Computed values

When the gas-phase ligand-exchange reaction Pt(CH2CHCH2)2 + Si2H6 → PtH(CH2CHCH2) + CH2CHCH2SiH2SiH3 is calculated with ωB97X-D3(BJ), the reacting Pt-C bond length in reactant 1 is 2.11 Å, the Pt–C Mayer bond order in the first reactant (reacting bond) is 1.77, the atomic charge of Pt in the first reactant from Hirshfeld population analysis is 0.27 e, the r(Si-H) for the reacting bond of reactant 2 is 1.49 Å, the MBO(Si–H) for the reacting bond in the second reactant is 0.95 and the Hirshfeld charge of the reacting Si atom in the second reactant is 0.2 e. We ran ωB97X-D3(BJ) on the transition state of the gas-phase ligand exchange PtH(CH3)(cod) + SiH4 → PtH2(cod) + SiH3CH3 (singlet path, step 1 of 2; cod: 1,5-cyclooctadiene) and found that its platinum–carbon distance for the bond that the reaction cleaves is 2.14 Å, its MBO of the Pt–C bond that breaks in the reaction is 0.82, its silicon–hydrogen distance for the bond that the reaction cleaves is 1.56 Å, its MBO of the Si–H bond that breaks in the reaction is 0.74, its d(Pt–H) for the bond formed by the reaction is 1.84 Å and its MBO of the Pt–H bond that forms in the reaction is 0.20. When gaseous Pt(CO)3(NMe3) (name: tricarbonyl(trimethylamine)platinum) is calculated with ωB97X-D3(BJ), the distance from central Pt to ligand C is 1.938 Å, the platinum–nitrogen distance is 2.494 Å, the minimum C-Pt-C angle is 116 degrees, the maximum bond angle θ(C-Pt-C) is 117 degrees, the smallest ∠(C–Pt–N) is 100 degrees and the largest ∠C–Pt–N is 101 degrees. We ran ωB97X-D3(BJ) on the product complex of the gas-phase ligand exchange PtH2(CH3)Cp + AlH3 → PtH3Cp + AlH2(CH3) (singlet spin state) and found that its platinum–carbon distance for the bond that the reaction cleaves is 3.83 Å, its MBO of the Pt–C bond that breaks in the reaction is 0.00, its aluminum–hydrogen distance for the bond that the reaction cleaves is 3.67 Å, its MBO of the Al–H bond that breaks in the reaction is 0.00, its d(Pt–H) for the bond formed by the reaction is 1.55 Å and its MBO of the Pt–H bond that forms in the reaction is 0.83. We ran ωB97X-D3(BJ) on the gas-phase insertion Pt(MeCp)(CH3)3 + SiF2 → Pt(SiF2CH3)(MeCp)(CH3)2 and found that its reacting Pt-C bond length in reactant 1 is 2.05 Å, its Pt–C Mayer bond order in the first reactant (reacting bond) is 0.95 and its atomic charge of Pt in the first reactant from Hirshfeld population analysis is 0.49 e. We ran ωB97X-D3(BJ) on the gas-phase ligand exchange PtH2(MeCp)(CH3) + AlH3 → PtH3(MeCp) + AlH2(CH3) and found that its reacting Pt-C bond length in reactant 1 is 2.06 Å, its Pt–C Mayer bond order in the first reactant (reacting bond) is 0.91, its atomic charge of Pt in the first reactant from Hirshfeld population analysis is 0.34 e, its r(Al-H) for the reacting bond of reactant 2 is 1.59 Å, its MBO(Al–H) for the reacting bond in the second reactant is 0.95 and its aluminum partial charge in reactant 2 (Hirshfeld scheme) is 0.49 e. When an intermediate of the gas-phase ligand exchange Pt(CH3)2(cod) + SiH2Cl2 → PtH(CH3)(cod) + SiHCl2CH3 (singlet, whose only reacting bonds are the old Pt-C and the new Pt-H; cod: 1,5-cyclooctadiene) is calculated with ωB97X-D3(BJ), the platinum–carbon distance for the bond that the reaction cleaves is 2.17 Å, the MBO of the Pt–C bond that breaks in the reaction is 0.80, the silicon–hydrogen distance for the bond that the reaction cleaves is 2.69 Å, the MBO of the Si–H bond that breaks in the reaction is 0.06, the d(Pt–H) for the bond formed by the reaction is 1.61 Å and the MBO of the Pt–H bond that forms in the reaction is 0.73.